BaCdMg3Te5 (P213) was studied in HSE06 hybrid DFT, where its theoretical VBM–CBM gap equals 2.66 eV.
Within HSE06 hybrid DFT, CsGaIn2Te3Th3 (Cm) is found to have a theoretical VBM–CBM gap of 0.00 eV.
MoO(PO4) (P4/n) was studied in r²SCAN+U, where its theoretical VBM–CBM gap equals 2.13 eV.
Within HSE06 hybrid DFT, Cd2SSe (P213) is found to have a theoretical VBM–CBM gap of 1.11 eV.
cubic dizirconium carbide (spin-restricted) was studied in r2SCAN meta-GGA, where its theoretical VBM–CBM gap equals 0.00 eV.
Within G0W0 with spin-orbit coupling, AlAs3Ca3 (Pnma) is found to have a theoretical VBM–CBM gap of 1.70 eV.
Within HSE06 hybrid DFT, AlBa2LaO5 (I4/mcm) is found to have a theoretical VBM–CBM gap of 4.61 eV.
Within HSE06 hybrid DFT, CsN3Zr2 (P-3m1) is found to have a theoretical VBM–CBM gap of 2.05 eV.
Within r2SCAN meta-GGA, AsKS2Zr2 (P-3m1) is found to have a theoretical VBM–CBM gap of 0.00 eV.
CaF3O3Rb2Sb (R3m) was studied in r2SCAN meta-GGA, where its theoretical VBM–CBM gap equals 3.48 eV.
Within DD-r²SCANH with spin-orbit coupling, BaLuGaO4 (Pnma) is found to have a theoretical VBM–CBM gap of 6.10 eV.
BeF2 (beryllium fluoride) (Cmcm) was studied in r2SCAN meta-GGA, where its theoretical VBM–CBM gap equals 9.43 eV.